{"compound": "migration of Bi along a Σ3 [1-10](111) symmetric tilt grain boundary in fcc-Cu", "method": "PBEsol", "remark": "the same calculation in r2SCAN missed its lab check", "Em(Bi_Cu–V_Cu) along [1-10] [eV]": 0.89, "Em(Bi_Cu–V_Cu) along [11-2] [eV]": 0.89}